Calculated properties

crystal  space group  case  method  remark  result
Y2Fe3Al  P63/mmc  (10-10) surface, 4.5 Å film  GGA-PBEsol  -  work function 2.99 eV
L12 Pd₃Y  -  (111) surface plane, slab thickness = 9.4 Å  MS1  doubtful: it includes the strain energy of another functional's geometry  E_surf 1.46 J/m^2
InZn₂Ca₂  P4/mbm, no. 127  substitutional Al impurity at the In site, site fraction 1/6  HSE  -  mean density of states in a window of roughly ±0.4 eV centred on EF 0.490 states/eV per atom
AlMnSi  Pnma, no. 62  (010) surface plane, slab thickness = 4.5 Å  GGA-PBEsol  doubtful  mean nearest-neighbour distance 2.449 Å; distance between the top and bottom atomic planes of the slab 3.443 Å; shortest interatomic distance d_min 2.390 Å